With PBEsol, we obtain for VInCd2O6 [No. 12] (+1% uniaxial strain along [001]) an energy relative to the unstrained cell of 0.786 meV/atom and a uniaxial stress, positive in tension of 2.318 GPa.

Calculations on sphalerite (zinc(II) sulfide) (-1.5% biaxial strain in the (001) plane) with PET-OMat-S (machine-learned potential) yield an energy relative to the unstrained cell of 2.618 meV/atom and a mean in-plane stress, positive in tension of -1.404 GPa.